Calculated properties

We ran DFT (PBE) on ZrSiO₄ in Imm2 ([100]–[001] shear strain: +2.4%) and found that its mean nearest-neighbor separation is 1.713 angstrom, its minimum first-shell coordination distance d_min of Si is 1.628 angstrom and its longest Si bond length in the first coordination shell is 1.636 angstrom. We ran DFT (PBE) on SnHfCa₂O₆ in I4/m (at the lattice parameters of Sr₂HfSnO₆) and found that its mean nearest-neighbor separation is 2.184 angstrom and its average Ca-site bond length (8 nearest neighbors) is 2.719 angstrom. When NbLaO₄ in P2₁ (at the lattice parameters of YNbO₄) is calculated with DFT (PBE), the mean nearest-neighbor separation is 2.024 angstrom and the average La-site bond length (7 nearest neighbors) is 2.454 angstrom. We ran DFT (PBE) on NbScSr₂O₆ in P4/mmm (at the lattice parameters of Ca₂ScNbO₆) and found that its mean nearest-neighbor separation is 2.127 angstrom and its average Sr-site bond length (4 nearest neighbors) is 2.704 angstrom.